First-principles data

Within harmonic transition-state theory on r²SCAN+rVV10//rev-vdW-DF2, the reaction CH2CHCHC* → CHCHCHC* + H* on Rh(111) (remark: the same calculation in rev-vdW-DF2 missed its lab check on barriers; the slab's lower magnetic state isn't used) is found to have a 200 °C forward rate constant, log10(k/s⁻¹) of 8.1, a 300 °C forward rate constant, log10(k/s⁻¹) of 8.9, a 400 °C forward rate constant, log10(k/s⁻¹) of 9.5 and a log10(k_rev/s⁻¹) at 300 °C, per site at unit coverages of 6.7.

the aqueous equilibrium [Ga(H2O)6]³⁺ + C6H5O⁻ ⇌ [Ga(C6H5O)(H2O)5]²⁺ + H2O (ligand, in any protonation state: phenolate) was studied in ωB97M-V/SMD//B3LYP-D4 with 12 explicit outer waters plus a DLPNO-CCSD(T) correction found without them (remark: the same calculation in ωB97M-V/SMD missed its lab check; the method's mean absolute error on like measurements is 2.3 log units), where its log10 K_assoc at T = 25 °C equals 6.5.

An ordered monolayer of the phosphonic acid C12H27O3P (R-PO(OH)2 → RPO3H* + ½ H2, R = dodecyl) on bare W(110) surface (areal density 4.04 nm⁻², 2-molecule supercell) was studied in optB88-vdW on rev-vdW-DF2 geometries (remark: not checked against measurements), where its monolayer formation energy per molecule from the uncoated substrate and the vapor (negative values favorable) equals -4.12 eV.

Within r²SCAN+rVV10, MoF6 adsorbed on Si0.5Ge0.5(100)-(2×1), with one Cl on each dimer atom (coverage 0.82 per nm², intact) (remark: the gap nearly closes, so it's sensitive to the cell and method; one random arrangement of the alloy) is found to have a distortion energy of the surface on adsorption of 0.05 eV, an adsorbate deformation energy of 0.00 eV, a ΔE_int of the deformed adsorbate and slab of -0.34 eV and a change in nonlocal dispersion energy on adsorption of -0.25 eV.